Computed values

Crystal; Space group; Method; Result
NiPtCuSn; No. 216; DFT-r2SCAN; "ε2 at 0.5 eV excluding the intraband (Drude) term 13; ε2 at 0.75 eV excluding the intraband (Drude) term 4.9; ε2 at 1 eV excluding the intraband (Drude) term 6.5; ε2 at 1.25 eV excluding the intraband (Drude) term 11; ε2 at 1.5 eV excluding the intraband (Drude) term 11; ε2 at 2 eV excluding the intraband (Drude) term 12"
BaPdSn4; No. 63; DFT-r2SCAN; "ε2 at 3 eV excluding the intraband (Drude) term 10; ε2 at 5 eV excluding the intraband (Drude) term 5.3"